Task: estimate the r²SCAN+rVV10//rev-vdW-DF2 result for the adsorbed HI species on the N-terminated (10-11) facet of ε-phase TaN (remark: the same calculation in rev-vdW-DF2 missed its lab check; some starts fell apart, so it may be short-lived).
Answer: surface binding energy of the adsorbate, Eb (negative if bound) -1.23 eV

Q: What does r²SCAN+rVV10 give for adsorbed HfF4 on a bare α-MoO3 (010) surface (adsorbed as the whole molecule, 0.77 per square nanometre) (remark: not checked against measurements)?
A: The adsorption energy, negative when adsorption is favourable is -0.92 eV.

Task: estimate the RPBE//rev-vdW-DF2 result for the SiH2Br2 adsorbate on the Si termination of hexagonal MoSi2(10-11) (remark: the same calculation in rev-vdW-DF2 missed its lab check).
Answer: surface binding energy of the adsorbate, Eb (negative if bound) 0.21 eV and E_f [HBr(g)/SiH4(g)/H2(g) reference] -1.17 eV

Q: What does RPBE-D3//r²SCAN+rVV10 give for HF on the GaAs(100) 2×2 reconstruction, As-dimer terminated, one H per dimer (adsorbed as the whole molecule, 0.78 per square nanometre) (remark: not checked against measurements)?
A: The adsorption energy, negative when adsorption is favourable is -0.24 eV.

Task: estimate the rev-vdW-DF2//r²SCAN+rVV10 result for In(NMe2)3 adsorbed on fluorinated bixbyite In2O3(111), with 10.1 F per nm² (adsorbed as the whole molecule, 0.56 per square nanometre) (remark: not checked against measurements; the gap nearly closes, so it's sensitive to the cell and method; one of several forms of this termination; counts from the monomer, though the vapour can be largely dimers; a bond of the surface opens).
Answer: adsorption energy, negative when adsorption is favourable -3.31 eV

Task: estimate the RPBE-D3//r²SCAN+rVV10 result for N2H4 adsorbed on bare Si(100), with buckled dimers (p(2×2)) (coverage 0.85 per nm², intact) (remark: the same calculation in r2SCAN+rVV10 missed its lab check; at best metastable, as a reacted form is lower in r2SCAN+rVV10).
Answer: adsorption energy, negative when adsorption is favourable -1.58 eV

Q: What does ωB97M-V//r²SCAN+rVV10 give for Te(SiMe3)2 adsorbed on α-cristobalite SiO2(101) with 4.9 single silanols per nm² (adsorbed as the whole molecule, 0.61 per square nanometre) (remark: the same calculation in r2SCAN+rVV10 missed its lab check)?
A: The adsorption energy, negative when adsorption is favourable is -0.91 eV.

Q: What does rev-vdW-DF2 give for MoCl5 adsorbed on TiN(111) whose next N layer is made up entirely of O, with one H per three O, attached to O (adsorbed as the whole molecule, 1.08 per square nanometre) (remark: not checked against measurements; an idealized termination; a bond of the surface opens)?
A: The adsorption energy, negative when adsorption is favourable is -1.54 eV.

Q: What does RPA@PBEsol//r²SCAN+rVV10 give for NH3 adsorbed on OH/H2O-terminated GaN(0001), 3 OH and 1 H2O per 4 top Ga atoms (adsorbed as the whole molecule, 0.95 per square nanometre) (remark: not checked against measurements; the slab has an unscreened polarization field; the surface is metastable, as it has a lower form; at best metastable, as a reacted form is lower in r2SCAN+rVV10)?
A: The adsorption energy, negative when adsorption is favourable is -0.42 eV.

Task: estimate the optB88-vdW//rev-vdW-DF2 result for AlCl adsorbed on the Al/Ir-terminated IrAl(110) surface (remark: the same calculation in rev-vdW-DF2 missed its lab check).
Answer: surface binding energy of the adsorbate, Eb (negative if bound) -3.25 eV and reaction energy of formation from solid aluminum, gaseous HCl and gaseous H2 -3.05 eV

Task: estimate the r²SCAN+rVV10//rev-vdW-DF2 result for CH3OH adsorbed on Cl-precovered Ir(111) with 7.8 Cl atoms per nm² (supercell area of 1.03 nm²) (remark: the same calculation in rev-vdW-DF2 missed its lab check on clean surfaces; the layer rearranges into a higher form than its reference, and a lower one may exist; the search may have missed a lower arrangement of the layer).
Answer: surface binding energy of the adsorbate, Eb (negative if bound) -0.82 eV and adsorption energy penalty vs. the clean surface (positive = weaker binding) 0.08 eV

Q: What does r²SCAN+rVV10//rev-vdW-DF2 give for RuO4 adsorbed on Ru(10-15) precovered with 8.9 O per nm² (1.35 nm² cell) (remark: the same calculation in rev-vdW-DF2 missed its lab check on clean surfaces; the layer rearranges into a higher form than its reference, and a lower one may exist; the search may have missed a lower arrangement of the layer)?
A: The surface binding energy of the adsorbate, Eb (negative if bound) is -4.45 eV.

Q: What does RPBE-D3//r²SCAN+rVV10 give for clean In0.5Ga0.5As(110) with adsorbed SiH4 (adsorbed as the whole molecule, 0.69 per square nanometre) (remark: the same calculation in r2SCAN+rVV10 missed its lab check; the alloy is an ordered stand-in)?
A: The adsorption energy, negative when adsorption is favourable is -0.25 eV.

Q: What does ωB97M-V//r²SCAN+rVV10 give for hydroxylated anatase TiO2(001) (4.7 terminal OH per nm²) with adsorbed BF3 (adsorbed as the whole molecule, 0.78 per square nanometre) (remark: not checked against measurements; the real surface's reconstruction is left out)?
A: The adsorption energy, negative when adsorption is favourable is -0.95 eV.

Task: estimate the rev-vdW-DF2 result for the MoOF/Mo(111) adsorption system (remark: this method missed its lab check).
Answer: surface binding energy of the adsorbate, Eb (negative if bound) -6.59 eV and E_f (vs. Mo(s), HF(g), H2O(g), H2(g)) -3.05 eV

Q: What does rev-vdW-DF2//r²SCAN+rVV10 give for RuCpEt(CO)2 adsorbed on hydroxylated monoclinic HfO2(-111), with 2.3 terminal OH and 2.3 bridging OH per nm² (adsorbed as the whole molecule, 0.76 per square nanometre) (remark: not checked against measurements)?
A: The adsorption energy, negative when adsorption is favourable is -0.94 eV.

Task: estimate the r²SCAN+rVV10 result for RuCp2 adsorbed on 4H-SiC(0001), with one OH on each top Si atom (adsorbed as the whole molecule, 1.02 per square nanometre) (remark: not checked against measurements; an idealized termination).
Answer: adsorption energy, negative when adsorption is favourable -0.55 eV

Task: estimate the RPBE//rev-vdW-DF2 result for Mo(N(CH3)2)4 adsorbed on Mo/N-terminated β-Mo2N(001) (remark: the same calculation in rev-vdW-DF2 missed its lab check).
Answer: surface binding energy of the adsorbate, Eb (negative if bound) -0.47 eV and E_f (vs. Mo(s), CH4(g), NH3(g), H2(g)) 10.47 eV

Q: What does RPBE-D3//r²SCAN+rVV10 give for clean Cu2O(111) with adsorbed H2S (adsorbed as the whole molecule, 0.81 per square nanometre) (remark: not checked against measurements; distant slab atoms move, so it may depend on the cell's size; the surface is metastable, as it has a lower form)?
A: The adsorption energy, negative when adsorption is favourable is -1.27 eV.

Task: estimate the r²SCAN+rVV10//rev-vdW-DF2 result for ScCp3 adsorbed on Sc/Si-terminated ScSi(010) (axes c < a < b) (remark: the same calculation in rev-vdW-DF2 missed its lab check).
Answer: surface binding energy of the adsorbate, Eb (negative if bound) -1.60 eV and reaction energy of formation from solid scandium, gaseous CH4 and gaseous H2 15.03 eV

Task: estimate the r²SCAN+rVV10 in VASP result for AlEt3 adsorbed on bare Si0.5Ge0.5(100), with buckled dimers (p(2×2)) (adsorbed as the whole molecule, 0.82 per square nanometre) (remark: this method missed its lab check; one random arrangement of the alloy; counts from the monomer, though the vapour can be largely dimers; at best metastable, as a reacted form is lower in r2SCAN+rVV10).
Answer: adsorption energy, negative when adsorption is favourable -1.41 eV

Q: What does rev-vdW-DF2 give for clean NiAl(110) with adsorbed ZrCl4 (adsorbed as the whole molecule, 1.08 per square nanometre) (remark: the same calculation in r2SCAN+rVV10 missed its lab check)?
A: The adsorption energy, negative when adsorption is favourable is -1.58 eV.

Q: What does optB88-vdW//rev-vdW-DF2 give for Al(Me-amd)Cl2 adsorbed on Al/Co-terminated CoAl(110) (Me-amd: N,N'-dimethylacetamidinate) (remark: the same calculation in rev-vdW-DF2 missed its lab check)?
A: The surface binding energy of the adsorbate, Eb (negative if bound) is -2.01 eV and the formation energy referenced to solid Al and gas-phase CH4, NH3, HCl and H2 is -1.42 eV.

Task: estimate the optB88-vdW//rev-vdW-DF2 result for HCN on Si-terminated NiSi2(111) (remark: the same calculation in rev-vdW-DF2 missed its lab check).
Answer: surface binding energy of the adsorbate, Eb (negative if bound) -0.86 eV and E_f [CH4(g)/NH3(g)/H2(g) reference] 2.23 eV

Task: estimate the RPBE-D3//r²SCAN+rVV10 result for AlMe3 adsorbed on hydroxylated α-Al2O3(0001), with 5.1 terminal OH and 5.1 bridging OH per nm² (adsorbed as the whole molecule, 0.73 per square nanometre) (remark: not checked against measurements; counts from the monomer, though the vapour can be largely dimers).
Answer: adsorption energy, negative when adsorption is favourable -1.19 eV

Q: What does r²SCAN+rVV10 give for Ni(MeCp)2 adsorbed on bare Cu(111) (coverage 1.14 per nm², intact) (remark: this method missed its lab check)?
A: The adsorption energy, negative when adsorption is favourable is -1.12 eV.

Task: estimate the RPBE//rev-vdW-DF2 result for the cyclic surface species cyclo[C(CH2CH3)(SiCl3)CHCHCHCH] on the mixed nickel/silicon-terminated NiSi(111) face (remark: the same calculation in rev-vdW-DF2 missed its lab check).
Answer: surface binding energy of the adsorbate, Eb (negative if bound) -0.06 eV and E_form using CH4, SiH4, HCl and H2 gases as references 6.14 eV

Task: estimate the HSE06-D3//r²SCAN+rVV10 result for SiCl4 adsorbed on zinc-blende ZnS(110), with one H2S for each top Zn, a third of them split into SH and H (coverage 0.82 per nm², intact) (remark: not checked against measurements).
Answer: adsorption energy, negative when adsorption is favourable -0.50 eV

Task: estimate the rev-vdW-DF2 result for SiI3OCH(CH3)2 on Si-terminated C54-TiSi2(111) (remark: this method missed its lab check).
Answer: surface binding energy of the adsorbate, Eb (negative if bound) -0.84 eV and formation energy relative to CH4(g), H2O(g), SiH4(g), HI(g) and H2(g) -1.67 eV

Task: estimate the rev-vdW-DF2 result for H2 on Al-terminated RuAl(100) (remark: this method missed its lab check).
Answer: surface binding energy of the adsorbate, Eb (negative if bound) -0.05 eV

Q: What does HSE06-D3//r²SCAN+rVV10 give for AlMe2Cl on the clean, unpassivated InP(110) surface (adsorbed as the whole molecule, 0.68 per square nanometre) (remark: the same calculation in r2SCAN+rVV10 missed its lab check; counts from the monomer, though the vapour can be largely dimers)?
A: The adsorption energy, negative when adsorption is favourable is -2.05 eV.

Task: estimate the rev-vdW-DF2//r²SCAN+rVV10 result for pyridine adsorbed on β-Si3N4(0001) with 6.0 F and 6.0 NH per nm² (adsorbed as the whole molecule, 0.67 per square nanometre) (remark: not checked against measurements).
Answer: adsorption energy, negative when adsorption is favourable -0.43 eV